Calculated properties

formula; symmetry; theory; remark; result
BaAu2Sn; R-3m; PBEsol; -; "elastic constant C13 37.63 GPa; elastic constant C33 62.06 GPa; elastic constant C44 17.76 GPa; Drude plasma energy (mean over directions) 4.971 eV; Drude plasma energy (in the basal plane) 5.948 eV; resistivity times mean free path, ρλ (mean over directions) 16.53 10⁻¹⁶ Ω m²"
ordered AlP0.5As0.25Sb0.25; P-42m; r²SCAN; -; "elastic constant C13 55.66 GPa; elastic constant C33 116.7 GPa; elastic constant C44 56.28 GPa; Poisson's ratio (Hill average) 0.257; Vickers hardness (empirical estimate) 6.673 GPa; longitudinal speed of sound in a polycrystal 6.410 km/s"
AlBa2; I4/mmm; PBEsol; -; "elastic constant C13 8.41 GPa; elastic constant C33 15.76 GPa; elastic constant C44 11.62 GPa; Drude plasma energy (mean over directions) 3.410 eV; Drude plasma energy (in the basal plane) 3.862 eV; Drude plasma energy (along c) 2.249 eV"
ordered NbW0.5Mo0.5; P4/mmm; PBEsol; -; "elastic constant C13 158.1 GPa; elastic constant C33 403.5 GPa; elastic constant C44 65.62 GPa; Drude plasma energy (mean over directions) 8.116 eV; Drude plasma energy (in the basal plane) 8.144 eV; Drude plasma energy (along c) 8.059 eV"
CdNi2Zr; P4/mmm; GAM; -; "elastic constant C13 72.16 GPa; elastic constant C33 152.7 GPa; elastic constant C44 61.61 GPa; Drude plasma energy (mean over directions) 4.716 eV; Drude plasma energy (in the basal plane) 4.682 eV; Drude plasma energy (along c) 4.784 eV"
Ag2BaMg; R-3m; HSE03; -; "elastic constant C13 16.04 GPa; elastic constant C33 42.77 GPa; elastic constant C44 11.97 GPa; Poisson's ratio (Hill average) 0.288; longitudinal speed of sound in a polycrystal 3.100 km/s; transverse speed of sound in a polycrystal 1.691 km/s"
As2B5P2Sb; R3m; PBEsol; -; "elastic constant C13 42.32 GPa; elastic constant C33 347.4 GPa; elastic constant C44 113.2 GPa; Poisson's ratio (Hill average) 0.156; Vickers hardness (empirical estimate) 18.94 GPa; longitudinal speed of sound in a polycrystal 8.051 km/s"
YInCO; R-3m; PBEsol; -; "elastic constant C13 83.28 GPa; elastic constant C33 216.3 GPa; elastic constant C44 54.40 GPa; Poisson's ratio (Hill average) 0.271; longitudinal speed of sound in a polycrystal 6.130 km/s; transverse speed of sound in a polycrystal 3.434 km/s"
ordered Mg0.25Zn0.75Se; P3m1; PBEsol; -; "elastic constant C13 36.78 GPa; elastic constant C33 109.4 GPa; elastic constant C44 18.45 GPa; Poisson's ratio (Hill average) 0.327; longitudinal speed of sound in a polycrystal 4.353 km/s; transverse speed of sound in a polycrystal 2.208 km/s"
Sr2SeI2; P-3m1; optB88-vdW; -; "elastic constant C13 10.53 GPa; elastic constant C33 25.89 GPa; elastic constant C44 7.38 GPa; Poisson's ratio (Hill average) 0.268"
LaMn2Ga2; I4/mmm; HSE06; not the ground state; "elastic constant C13 48.27 GPa; elastic constant C33 100.5 GPa; elastic constant C44 54.80 GPa; largest spin moment on one atom 4.407 μB; Poisson's ratio (Hill average) 0.224; longitudinal speed of sound in a polycrystal 4.601 km/s"
Be2P2Sr; P-3m1; PBEsol; -; "elastic constant C13 37.99 GPa; elastic constant C33 180.6 GPa; elastic constant C44 44.28 GPa; Poisson's ratio (Hill average) 0.224; longitudinal speed of sound in a polycrystal 6.811 km/s; transverse speed of sound in a polycrystal 4.062 km/s"
AsHf2Nb; P4/mmm; PBEsol; -; "elastic constant C13 88.98 GPa; elastic constant C33 238.6 GPa; elastic constant C44 80.36 GPa; Poisson's ratio (Hill average) 0.276; longitudinal speed of sound in a polycrystal 4.555 km/s; transverse speed of sound in a polycrystal 2.534 km/s"
AuCaZn2; R3m; PBEsol; -; "elastic constant C13 22.80 GPa; elastic constant C33 56.31 GPa; elastic constant C44 15.25 GPa; Drude plasma energy (mean over directions) 6.412 eV; Drude plasma energy (in the basal plane) 7.050 eV; Drude plasma energy (along c) 4.890 eV"
AuLa2LiO2Se2; P-4m2; PBEsol; -; "elastic constant C13 52.33 GPa; elastic constant C33 88.46 GPa; elastic constant C44 27.76 GPa; Poisson's ratio (Hill average) 0.302; longitudinal speed of sound in a polycrystal 4.011 km/s; transverse speed of sound in a polycrystal 2.135 km/s"
ordered Cs0.5Na0.5H; R3m; PBEsol+D4; -; "elastic constant C13 3.70 GPa; elastic constant C33 44.56 GPa; elastic constant C44 7.98 GPa; Poisson's ratio (Hill average) 0.267; longitudinal speed of sound in a polycrystal 2.816 km/s; transverse speed of sound in a polycrystal 1.587 km/s"
Mg3P2; P-3m1; BEEF-vdW; -; "elastic constant C13 29.49 GPa; elastic constant C33 102.7 GPa; elastic constant C44 29.64 GPa; Poisson's ratio (Hill average) 0.305; longitudinal speed of sound in a polycrystal 6.565 km/s; transverse speed of sound in a polycrystal 3.478 km/s"
ordered Mg0.4Cd0.4Hg0.2Te; R3m; PBEsol; -; "elastic constant C13 26.86 GPa; elastic constant C33 61.93 GPa; elastic constant C44 11.06 GPa; Poisson's ratio (Hill average) 0.352; longitudinal speed of sound in a polycrystal 3.228 km/s; transverse speed of sound in a polycrystal 1.544 km/s"
Cl6InPbSc; P312; LDA; doubtful: it relaxed to a cell whose proportions differ from the given one's by over 8%; "elastic constant C13 16.88 GPa; elastic constant C33 22.23 GPa; elastic constant C44 8.07 GPa; Poisson's ratio (Hill average) 0.398; longitudinal speed of sound in a polycrystal 2.858 km/s; transverse speed of sound in a polycrystal 1.175 km/s"
ordered Ba0.5Sr0.5SO4; R-3; PBEsol; -; "elastic constant C13 36.10 GPa; elastic constant C33 56.33 GPa; elastic constant C44 34.03 GPa; Poisson's ratio (Hill average) 0.301; longitudinal speed of sound in a polycrystal 4.399 km/s; transverse speed of sound in a polycrystal 2.349 km/s"
MoSbTi2; P4/mmm; PBEsol; -; "elastic constant C13 99.93 GPa; elastic constant C33 301.5 GPa; elastic constant C44 70.47 GPa; Drude plasma energy (mean over directions) 4.235 eV; Drude plasma energy (in the basal plane) 3.991 eV; Drude plasma energy (along c) 4.685 eV"
Mn2O6Pb; P-31m; PBEsol; not the ground state; "elastic constant C13 65.02 GPa; elastic constant C33 103.5 GPa; elastic constant C44 69.45 GPa; largest spin moment on one atom 2.331 μB; Poisson's ratio (Hill average) 0.236; longitudinal speed of sound in a polycrystal 5.401 km/s"
KLiMgS2; I-4m2; PBEsol; -; "elastic constant C13 11.92 GPa; elastic constant C33 45.96 GPa; elastic constant C44 3.46 GPa; Poisson's ratio (Hill average) 0.316"
Al5P4Sb; I-4; PBEsol; -; "elastic constant C13 59.74 GPa; elastic constant C33 116.5 GPa; elastic constant C44 53.92 GPa; Poisson's ratio (Hill average) 0.275; Vickers hardness (empirical estimate) 6.270 GPa; longitudinal speed of sound in a polycrystal 6.819 km/s"